First-principles data

formula, space group, case, experimental value, method, remark, result
ordered Sn0.2Si0.8C, R3m, "aluminum-on-silicon substitution (site 4 of 4), 1 in 16", -, PBEsol, -, calculated largest energy gap near the Fermi level 0.840 eV; calculated energy gap between occupied and unoccupied states 0.000 eV
GeN4Si2, Cc, "neutral silicon vacancy (site 2 of 2), 28-atom cell", -, PBEsol, -, calculated largest energy gap near the Fermi level 2.333 eV; calculated energy gap between occupied and unoccupied states 0.000 eV
cubic copper nitride, -, "carbon-on-nitrogen substitution, 1 in 8", "undoped Cu3N (anti-ReO3, Pm-3m): optical gap = 1.92 eV (UV-vis absorption)", RPBE, -, calculated largest energy gap near the Fermi level 0.396 eV; calculated energy gap between occupied and unoccupied states 0.000 eV
B2InO6V, R-3, "lead-on-vanadium substitution, 1 in 4", -, PBE, -, calculated largest energy gap near the Fermi level 0.719 eV; calculated energy gap between occupied and unoccupied states 0.000 eV
KAuF4 (potassium tetrafluoroaurate), I4/mcm, "neutral fluorine interstitial, 24-atom cell", -, HSE06@PBE, doubtful, calculated largest energy gap near the Fermi level 2.295 eV
rutile manganese(II) fluoride, -, "copper-on-manganese substitution, 1 in 8", "undoped MnF2 (rutile, P42/mnm): band gap = 9.0 eV", PBE, -, calculated largest energy gap near the Fermi level 2.130 eV; calculated energy gap between occupied and unoccupied states 0.000 eV
CdGeLi2O4, C2221, "neutral oxygen vacancy (next to 1 Ge), 32-atom cell", -, PBE, -, calculated largest energy gap near the Fermi level 2.379 eV; calculated energy gap between occupied and unoccupied states 2.379 eV
GeSe2, I-42d, -, GeSe2 (amorphous): optical gap = 2.2 eV (optical absorption), LDA, doubtful: it relaxed to a cell whose proportions differ from the given one's by over 8%, calculated largest energy gap near the Fermi level 1.171 eV; calculated energy gap between occupied and unoccupied states 1.171 eV
RuSbTa, F-43m, "iridium-on-ruthenium substitution, 1 in 8", -, PBE, -, calculated largest energy gap near the Fermi level 0.637 eV; calculated energy gap between occupied and unoccupied states 0.000 eV
HfSnS3Se, P3m1, "neutral S-on-Sn antisite, 24-atom cell", -, PBEsol0, -, calculated largest energy gap near the Fermi level 1.899 eV; calculated energy gap between occupied and unoccupied states 1.899 eV
ordered Si0.5Ge0.5, Pmma, under -1.2% of biaxial strain in the (100) plane ({110} on the underlying cubic axes), "Si0.5Ge0.5 (alloy, amorphous): optical gap = 1.43 eV (film, hydrogenated a-Si,Ge:H, about 50 at.% Ge, magnetron sputtered, Tauc plot)", LDA, -, calculated largest energy gap near the Fermi level 0.209 eV; calculated energy gap between occupied and unoccupied states 0.209 eV
AlGa5N6, P31m, "carbon-on-nitrogen substitution (site 1 of 3), 16.7% C", -, r2SCAN, -, calculated largest energy gap near the Fermi level 2.858 eV; calculated energy gap between occupied and unoccupied states 0.000 eV